Relaxed structures from a DFT study of the aqueous cleavage of the Ga-As bond of Ga(OH)2(H2O)-AsH2 (a cluster model of GaAs) by water; 4 further explicit waters, hydrolysis

They can include metastable forms and fragments. Learned potentials proposed many of the starting structures.

An intermediate (1 As, 1 Ga, 16 H and 8 O atoms, singlet), relaxed in B3LYP-D4 in a continuum of water:
26
pbc="F F F"
O -1.396 0.426 1.307
Ga 0.025 -0.563 0.637
O 0.564 -2.161 1.423
O 0.679 2.875 -0.894
As 1.773 0.869 2.571
O -2.006 2.119 -0.761
O -1.168 -1.548 -0.663
O 1.17 0.244 -0.596
O -1.99 0.088 -2.559
O 0.386 -3.78 -0.747
H -1.318 0.283 -3.23
H 1.346 -2.047 1.982
H 1.048 -0.155 -1.471
H 1.029 3.142 -1.757
H 3.214 0.433 2.753
H 1.459 0.997 4.05
H -1.872 1.537 0.031
H -1.118 2.526 -0.883
H -0.744 -2.393 -0.956
H -1.449 -1.009 -1.464
H 0.915 1.91 -0.804
H -1.134 0.963 2.069
H -2.015 0.894 -1.972
H 2.08 2.337 2.347
H 0.584 -3.369 0.133
H -0.062 -4.616 -0.547
